Simulation summary

| Formula | Space group | Case | Method | Theoretical smallest direct gap [eV] |
|---|---|---|---|---|
| ordered Cd0.8Zn0.2S0.6Se0.4 | Cm | (010) face, thickness t = 8.2 Å | HSE06 | 2.579 |
| Te2As2S | P-1 | sheet, 2 layers | HSE06+D3(BJ) | 0.711 |
| CsRb4Br5 | I4/mmm | (110) surface, 6.9 Å film | PBEsol | 4.235 |
| Rb2SrSn2Se4 | C2/m | (100) face, thickness t = 7.9 Å | HSE06 | 2.115 |
| ordered K0.6Na0.4I | Immm | (010) face, thickness t = 3.4 Å | HSE06 | 4.728 |
| MgZn3SeTe3 | Cm | - | LDA | 0.838 |
| K2MgGeS4 | C2 | - | GW (G₀W₀@PBE) | 4.585 |
| RbNa2Bi | Fm-3m | (110) face, thickness t = 11.3 Å | HSE06 | 0.378 |